First-principles data

OH-covered a-SiO2 with 4.1 OH nm⁻², reaction O-H* + O-Cu(hfac)* → (O)2Cu* + Hhfac (later ligand exchange; following O-H* + Cu(hfac)2 → O-Cu(hfac)* + Hhfac; the grafted Cu is bonded to one O and one OH of the surface), 1.45 nm² cell | transition-state theory on ωB97M-V//r2SCAN+rVV10 (remark: r2SCAN+rVV10 missed its lab check on barriers; a higher saddle may lie on the way; a lower path may exist; may be largely strain; one patch of a glass that a learned potential made; the products lie above the transition state) | log10 of the rate constant of crossing the barrier in s⁻¹ (100 °C) -4.5 | log10 of the rate constant of crossing the barrier in s⁻¹ (200 °C) -0.9 | log10 of the rate constant of crossing the barrier in s⁻¹ (300 °C) 1.5 | log10 of the rate constant of crossing the barrier in s⁻¹ (400 °C) 3.2
β-Si3N4(0001) with 6.0 NH2 and 6.0 NH per nm², reaction Al-N-H* + TaCl5 → Al-N-TaCl4* + HCl (next cycle's ligand exchange; following N-H* + AlMe3 → N-AlMe2* + CH4 and then N-AlMe2* + NH3 → N-AlMe(NH2)* + CH4 and then N-AlMe(NH2)* + NH3 → N-Al(NH2)2* + CH4; the grafted Al is bonded to one N and two NH2 of the surface), 1.50 nm² cell | transition-state theory on HSE06-D3(BJ)//r2SCAN+rVV10 (remark: r2SCAN+rVV10 missed its lab check on barriers; a higher saddle may lie on the way; other bonds change too; the products lie above the transition state) | log10 of the rate constant of crossing the barrier in s⁻¹ (from the adsorbed state, 100 °C) 3.0 | log10 of the rate constant of crossing the barrier in s⁻¹ (from the adsorbed state, 200 °C) 5.3 | log10 of the rate constant of crossing the barrier in s⁻¹ (from the adsorbed state, 300 °C) 6.8 | log10 of the rate constant of crossing the barrier in s⁻¹ (from the adsorbed state, 400 °C) 7.8
(110)-oriented silicon in which every top surface atom carries one H atom, etch step (*Si)Si(OH)3 + H2O(g) + H2O(g) → *SiH + H2O(g) + Si(OH)4(g) (H2O breaking the last Si-Si back bond, with a second H2O as the proton's relay; once the site has reacted with 2 H2O), 1.25 nm² cell | transition-state theory on HSE06-D3(BJ)//r2SCAN+rVV10 with a ωB97M-V cluster correction (remark: r2SCAN+rVV10 missed its lab check on barriers; a lower path may exist; in some methods the barrier is that of a needless saddle; the relay never takes the proton; this method's largest rise lies between other states) | log10 of the rate constant of crossing the barrier in s⁻¹ (from the adsorbed state, 25 °C) -9.8 | log10 of the rate constant of crossing the barrier in s⁻¹ (from the adsorbed state, 250 °C) -0.5 | log10 of the rate constant of crossing the barrier in s⁻¹ (from the adsorbed state, 600 °C) 4.5
bare Ge(100), with buckled dimers (p(2×2)), reaction ZnEt* → Zn* + Et* (further dissociation; following ZnEt2 → ZnEt* + Et*; the grafted Zn is bonded to one Ge of the surface), 1.28 nm² cell | transition-state theory on rev-vdW-DF2//r2SCAN+rVV10 (remark: not checked against measurements) | log10 of the rate constant of crossing the barrier in s⁻¹ (100 °C) 5.6 | log10 of the rate constant of crossing the barrier in s⁻¹ (200 °C) 7.0 | log10 of the rate constant of crossing the barrier in s⁻¹ (300 °C) 7.9 | log10 of the rate constant of crossing the barrier in s⁻¹ (400 °C) 8.5
otherwise clean AlAs(110), reaction SiH3* → SiH2* + H* (decomposition of an adsorbed fragment; the group's H moves to a surface Al atom that is two bonds from its site, and its Si atom bonds to a surface As atom that is three or more bonds from its site) at two bonded surface atoms (Al-SiH3 and As-H), 1.36 nm² cell | transition-state theory on rev-vdW-DF2//r2SCAN+rVV10 (remark: r2SCAN+rVV10 missed its lab check on barriers) | log10 of the rate constant of crossing the barrier in s⁻¹ (400 °C) 6.2 | log10 of the rate constant of crossing the barrier in s⁻¹ (550 °C) 7.1 | log10 of the rate constant of crossing the barrier in s⁻¹ (700 °C) 7.8
clean InSb(110), reaction AsH2C(CH3)3(g) → AsHC(CH3)3* + H* (dissociative adsorption; AsHC(CH3)3 goes to the In atom and H to the Sb atom) at two bonded surface atoms (bare In and bare Sb), 1.80 nm² cell | transition-state theory on HSE06-D3(BJ)//r2SCAN+rVV10 (remark: r2SCAN+rVV10 missed its lab check on barriers) | log10 of the rate constant of crossing the barrier in s⁻¹ (from the adsorbed state, 300 °C) 1.1 | log10 of the rate constant of crossing the barrier in s⁻¹ (from the adsorbed state, 400 °C) 2.8 | log10 of the rate constant of crossing the barrier in s⁻¹ (from the adsorbed state, 500 °C) 4.1
hexagonal wurtzite ZnO(0001) surface hydroxylated with 5.6 bridge-bonded OH per nm², reaction O-In(NMe2)2* + H2O → O-In(NMe2)(OH)* + HNMe2 (co-reactant's ligand exchange; following O-H* + In(NMe2)3 → O-In(NMe2)2* + HNMe2; the grafted In is bonded to one O and one OH of the surface), 1.08 nm² cell | transition-state theory on RPBE//r2SCAN+rVV10 (remark: r2SCAN+rVV10 missed its lab check on barriers; a barrierless path may exist; the polar slab has an unscreened field; the products lie above the transition state; the reference surface relaxed to a lower form; this method's largest rise lies between other states) | log10 of the rate constant of crossing the barrier in s⁻¹ (from an intermediate, 100 °C) 11.6 | log10 of the rate constant of crossing the barrier in s⁻¹ (from an intermediate, 200 °C) 11.9 | log10 of the rate constant of crossing the barrier in s⁻¹ (from an intermediate, 300 °C) 12.2
otherwise pristine Si(001)-2×1 surface except for one P atom located just underneath the site, reaction SiH2Cl* → SiHCl* + H* (decomposition of an adsorbed fragment; the group's H moves to a surface Si atom that is three or more bonds from its site, and its Si atom bonds to a surface Si atom that is two bonds from its site) at the two atoms of one dimer (Si-SiH2Cl and Si-Cl), 2.36 nm² cell | transition-state theory on r2SCAN+rVV10 (remark: this method missed its lab check on barriers; a bare dimer is flat rather than buckled in some state; a spin crossing wasn't calculated; its electronic state is in doubt; the reference surface relaxed to a lower form) | log10 of the rate constant of crossing the barrier in s⁻¹ (400 °C) 6.8 | log10 of the rate constant of crossing the barrier in s⁻¹ (600 °C) 8.2
pristine amorphous HfO2, reaction HfCl4 → HfCl3* + Cl* (dissociative adsorption), 1.19 nm² cell | transition-state theory on HSE06-D3(BJ)//r2SCAN+rVV10 (remark: r2SCAN+rVV10 missed its lab check on barriers; a higher saddle may lie on the way; a lower path may exist; one patch of a glass that a learned potential made) | log10 of the rate constant of crossing the barrier in s⁻¹ (from the adsorbed state, 100 °C) -3.5 | log10 of the rate constant of crossing the barrier in s⁻¹ (from the adsorbed state, 200 °C) -0.2 | log10 of the rate constant of crossing the barrier in s⁻¹ (from the adsorbed state, 300 °C) 2.0 | log10 of the rate constant of crossing the barrier in s⁻¹ (from the adsorbed state, 400 °C) 3.6
InN (11-20) surface, otherwise clean, reaction H* + H* → H2(g) (recombinative desorption) at two bonded surface atoms (In-H and N-H), 1.40 nm² cell | transition-state theory on rev-vdW-DF2//r2SCAN+rVV10 (remark: r2SCAN+rVV10 missed its lab check on barriers) | log10 of the rate constant of crossing the barrier in s⁻¹ (400 °C) -1.1 | log10 of the rate constant of crossing the barrier in s⁻¹ (550 °C) 1.5 | log10 of the rate constant of crossing the barrier in s⁻¹ (700 °C) 3.3
GaSb (110) surface, otherwise clean, reaction C2H5* + H* → C2H6(g) (recombinative desorption) at two bonded surface atoms (Ga-C2H5 and Sb-H), 1.58 nm² cell | transition-state theory on ωB97M-V//r2SCAN+rVV10 (remark: r2SCAN+rVV10 missed its lab check on barriers) | log10 of the rate constant of crossing the barrier in s⁻¹ (400 °C) 1.3 | log10 of the rate constant of crossing the barrier in s⁻¹ (550 °C) 3.4 | log10 of the rate constant of crossing the barrier in s⁻¹ (700 °C) 4.9
otherwise uncovered (2×1) Si(001) with SB steps in the rebonded configuration, reaction Cl* + H* → HCl(g) (recombinative desorption) at the two atoms of the upper terrace's last dimer (Ge-Cl and Ge-H), 4.73 nm² cell | transition-state theory on HSE06-D3(BJ)//r2SCAN+rVV10 (remark: r2SCAN+rVV10 missed its lab check on barriers; a structure isn't fully relaxed; the products lie above the transition state; the saddle may be that of another motion; the steps were kept buckled, though a level form with spins is lower in some methods) | log10 of the rate constant of crossing the barrier in s⁻¹ (400 °C) 1.0 | log10 of the rate constant of crossing the barrier in s⁻¹ (600 °C) 4.1 | log10 of the rate constant of crossing the barrier in s⁻¹ (800 °C) 6.1 | log10 of the rate constant of crossing the barrier in s⁻¹ (1000 °C) 7.4